monoclinic HfO2, tin-hydrogen pair (Sn_Hf–H_i), charge state -1, C1 symmetry by HSE06 at r2SCAN's lattice -> interatomic distance d_H–Hf from the defect H, averaged over 2 adjacent Hf atoms 2.052 Å
hydroxylated β-Ga2O3(010), with 5.8 terminal OH and 5.8 bridging OH per nm², band of the Ga-O stretch of OH bonded to Ga (the highest in wavenumber of 3 such; 4 modes per cell), 1.4 nm² cell by PBEsol (remark: such values missed their lab check in r2SCAN+rVV10) -> mean harmonic wavenumber weighted by IR intensity 631 cm-1